First-principles data

germanium (space group Fd-3m, cubic), tensile loading in the [111] direction, uniaxial stress state by DFT (r2SCAN) -> bond length d of the most stretched Ge–Ge pair at a tensile strain of 0% 2.460 Å, bond length d of the most stretched Ge–Ge pair at a tensile strain of 1% 2.476 Å, bond length d of the most stretched Ge–Ge pair at a tensile strain of 2.5% 2.501 Å, bond length d of the most stretched Ge–Ge pair at a tensile strain of 5% 2.546 Å, bond length d of the most stretched Ge–Ge pair at a tensile strain of 7.5% 2.594 Å, bond length d of the most stretched Ge–Ge pair at a tensile strain of 10% 2.647 Å